When NiMn6Cl14 (space group P-3, trigonal) is calculated with r²SCAN+U+rVV10, the theoretical band gap E_g is 2.43 eV.
We ran r2SCAN on Sc4Hf3O12 (space group P-1, triclinic) and found that its density is 6.83 g/cm³, its energy relative to the most stable decomposition products is 16 meV atom⁻¹ and its cohesive energy (E_coh) is 7.46 eV per atom.
When LiMnCrF6 (space group P-31c, trigonal) is calculated with r2SCAN, the highest magnetic moment on any atom is 4.26 μB, the magnetisation μ_0M is 0.23 T and the energetic preference for ferromagnetism over the lowest-lying alternative ordering is -7 meV per magnetic atom. In the lab, LiMnCrF6 (phase not stated) shows a saturation moment per atom of 0.456 μB (4.2 K).
We ran r²SCAN+U, with Sm³⁺ and U = 9 eV on SmBiO (space group P4/nmm, tetragonal) (U: 9, valence: 3) and found that its energy position of the topmost occupied 4f state from r²SCAN+U is -9.2 eV and its bottom of the unoccupied 4f states (r2SCAN+U) is 0.9 eV.
When Rb2Na3TlO4 (space group P21/m) is calculated with r2SCAN, the atomic volume is 17.8 Å3/atom.
When Y3Mg3BeSi2 (space group P-62m, hexagonal) is calculated with r2SCAN, the highest magnetic moment on any atom is 0.05 μB, the magnetisation μ_0M is 0.03 T, the modulus of the electron spin polarization P(E_F) is 23 % and the energetic preference for ferromagnetism over the lowest-lying alternative ordering is 1.5 meV per magnetic atom.
When Ba3Ca3InBi2 (space group P-62m, hexagonal) is calculated with r2SCAN, the density is 5.03 g/cm³, the energy relative to the most stable decomposition products is -10 meV atom⁻¹, the cohesive energy (E_coh) is 3.01 eV per atom and the electronic DOS g(E_F) is 0.63 per eV per atom.
When CuHS (space group P213, cubic) is calculated with r2SCAN, the density is 3.40 g/cm³, the energy relative to the most stable decomposition products is 9 meV atom⁻¹ and the cohesive energy (E_coh) is 3.26 eV per atom.
We ran r2SCAN on BaSiB2O6 (space group P21) and found that its atomic volume is 10.4 Å3/atom.
We ran r2SCAN on KLa(CO3)2 (space group P-421m, tetragonal) and found that its magnetic moment per atom is 0.00 μB/atom.
We ran r2SCAN on Na2Mn(SO4)F2 (space group C2221, orthorhombic) and found that its ΔH_f is -2.20 eV per atom.
When Sr3MnAsF5 (space group R3m) is calculated with r²SCAN+U, the theoretical minimum direct band gap is 1.83 eV.